Calculated properties

SiHCl2* on Si-terminated tetragonal MoSi2(112) with N* preadsorbed at 9.7 nm⁻², slab cell with a surface area of 1.24 nm² | r²SCAN+rVV10//rev-vdW-DF2 (remark: the same calculation in rev-vdW-DF2 missed its lab check on clean surfaces; the surface itself rearranges; the layer has a lower arrangement that the search missed; may include a further rebuilding of the surface) | formation energy w.r.t. HCl(g) + SiH4(g) + H2(g): -2.82 eV
amorphous Si3N4 surface with 4.3 NH2 nm⁻² and 4.3 NH nm⁻², reaction N-H* + Hf(NEtMe)4 → N-Hf(NEtMe)3* + HNEtMe (Hf(NEtMe)4 = tetrakis(ethylmethylamido)hafnium) at a full inhibitor layer of acetic acid (bound by AcOH + NH2* → C2H3O2* + NH3; 4.3 per nm²), in-plane cell area 1.16 nm² | ωB97M-V//r²SCAN+rVV10 (remark: not checked against measurements; its edge-sharing tetrahedra may be unusually reactive; one patch of a glass that a learned potential made; the slab has a lower form) | transition-state energy referenced to the reactants at infinite separation: 0.67 eV | shift of the transition-state energy by the inhibitor, inhibited less uninhibited surface, each at its best site: 1.48 eV | final-state energy with products adsorbed, relative to reactants at infinite separation: 0.04 eV | reaction energy from the separated reactants to the separated products: -0.51 eV